[ωB97M-V//ωB97X-D3(BJ)] gas-phase dissociation Cu(nacnac)(CO)⁺ → Cu(CO) + nacnac⁺ (rearranged), nacnac: N,N'-dimethyl-2,4-pentanediiminato (remark: not checked against measurements): ΔE of dissociation at 0 K = 2.20 eV
[HSE06 on r²SCAN+rVV10 geometries] perovskite phase of GdScO₃, (001)-oriented film under -1% biaxial strain, space group P21/m (remark: not checked against measurements; 4f levels left out): theoretical electronic band gap = 6.3 eV
[DFT-HSE06] rutile germania (#136), Cu replacing Ge (Cu_Ge), most favourable atomic arrangement for each defect charge (remark: the supercell may bias an open shell's anisotropy; not checked against measurements): slope of the defect formation energy versus biaxial strain in the (001) plane (tensile positive) for charge state 0 = -63 meV/%, strain coefficient of the formation energy for uniaxial stress along [100], tension positive, charge state q = 0 = -17 meV/%
[PBE0-D3(BJ)//ωB97X-D3(BJ)] gas-phase dissociative electron attachment e⁻ + WCl5(OMe2) → WCl4(OMe2)⁻ + Cl (remark: not checked against measurements): 0 K thermochemical limit for the reaction = 0.90 eV
[DFT-r2SCAN] GaN (gallium nitride) (#186), ordered alloy formed by replacing 1 out of every 4 Ga atoms with Al, wurtzite, charge-neutral Ga₃AlN₄ supercell, space group P3m1, Al occupying entire (0001) planes, uniaxial tension along [0001], other stress components relaxed: shortest interatomic distance d(Ga–N) at the highest stress for pairs that were neighbours before straining = 1.95 Å, length of the longest original Ga–N bond at the stress maximum = 2.27 Å, shortest interatomic distance d(Al–N) at the highest stress for pairs that were neighbours before straining = 1.91 Å, length of the longest original Al–N bond at the stress maximum = 2.14 Å
[HSE06 ΔSCF on r²SCAN geometries] diamond cubic Si (Fd-3m), B on Si's site next to N on Si's site, charge 0, atom: N with 3 Si at 1.84 Å, part of the defect (remark: such values missed their lab check; one k-point can split like atoms by about 0.3 eV): N 1s XPS chemical shift vs. N on the Si site (q = -1) = 0.69 eV
[r²SCAN on HSE06 geometries] monoclinic hafnia, vacancy on the O sublattice adjacent to H at an interstitial site (V_O–Hᵢ), charge -2, spin 1/2, on the O site with 4 Hf at a mean 2.20 Å, about C1 symmetry, nucleus: O with 4 Hf at 2.11 to 2.27 Å, 2.27 Å from the atom with the most spin (remark: the sign means little, as η is near 1): ¹⁷O CQ = -0.49 MHz
[r²SCAN+rVV10] bare Ru(0001), reaction [C2H2N3]H* + HfCp(NMe2)3 → [C2H2N3]Hf(C5H5)(NMe2)2* + HNMe2 (HfCp(NMe2)3 = (cyclopentadienyl)tris(dimethylamido)hafnium) at a full inhibitor layer of 1,2,4-triazole (bound by triazole → C2H3N3*; 3.8 per nm²), less one molecule per cell,, 1.57 nm² cell (remark: an unconfirmed saddle): q_Bader of the reacting H atom at the transition state = 0.47 e, q_Bader of the reacting Hf atom at the transition state = 2.46 e